First-principles data

Q: What does DFT-HSE06 give for the •Si≡O3 defect near the interface of SiO2 on Si-strained Si0.75Ge0.25(001) (3.6 Å into the amorphous SiO2 from interface 2, total charge 0, reaction: Si• + H2S → Si-SH + H) (remark: one path at one site in one model; not checked against measurements)?
A: The activation energy of the forward reaction is 0.19 eV, the backward barrier is 0.10 eV and the ΔE_rxn is 0.09 eV.

Task: estimate the LC-ωPBE result for a C dangling bond (backed by three Si) near the interface of SiO2 on the polar faces of 4H-SiC (0.8 Å into the 4H-SiC from interface 2, the C face, (000-1), of 4H-SiC against SiO2, total charge 0, reaction: C• + NH3 → C-NH2 + H) (remark: one path at one site in one model; not checked against measurements).
Answer: activation energy of the forward reaction 2.03 eV, backward barrier 1.09 eV and ΔE_rxn 0.94 eV